[G0W0@r2SCAN, before the exciton] rubidium tungstate (Fddd, No. 70): one-shot GW bandgap before subtracting the exciton binding energy = 7.17 eV
[G0W0@r2SCAN, before the exciton] downeyite (selenium(IV) oxide): one-shot GW bandgap before subtracting the exciton binding energy = 5.87 eV
[G0W0@r2SCAN, before the exciton] Tl3BH4Br2 (P3m1, No. 156): one-shot GW bandgap before subtracting the exciton binding energy = 4.25 eV
[G0W0@r2SCAN, before the exciton] Tl2MgSiSe4 (Cm): one-shot GW bandgap before subtracting the exciton binding energy = 2.62 eV
[G0W0@r2SCAN, before the exciton] YKO2 (P6_3/mmc, No. 194): one-shot GW bandgap before subtracting the exciton binding energy = 6.46 eV